Calculated properties

Formula, Space group, Case, Theory, Remark, Result
NiPdCoFe, Pmmm, -, DFT (PBEsol), -, Fermi velocity averaged over the Fermi surface 3.414 10⁵ m/s; spin polarization near EF -61.64 %; maximum atom-resolved spin moment 2.898 Bohr magnetons
VTaSc2O8, I-4, ε_biax = -3% in the (001) plane, MACE-MPA-0 (machine-learned potential), -, mean atomic volume 10.8 A^3/atom
SbAuPdSn, P3m1, -, DFT (PBEsol), -, lowest optical phonon frequency at Γ (imaginary shown as negative) 65.69 cm^-1
CrCuAsI, R3m, ε_biax = +3% in the (0001) plane, CHGNet 0.3.0 (machine-learned potential), -, mean atomic volume 25.3 A^3/atom
ZrHfCl8, P2, ε_biax = -0.75% in the (001) plane, DFT-LDA, doubtful, CBM effective mass 5.80 m_0
MoZrS4, P-6m2, -, rSCAN, doubtful, DOS near EF (about ±0.2 eV) 0.140 states/eV per atom
TiZr2HfO8, I-4, under uniaxial strain of -1% in the [110] direction, MACE-MPA-0 (machine-learned potential), -, mean atomic volume 11.4 A^3/atom
Al2Cu2SSe3, C2, -, DFT-LDA, -, directionally averaged hole effective mass (harmonic mean) 0.366 m_0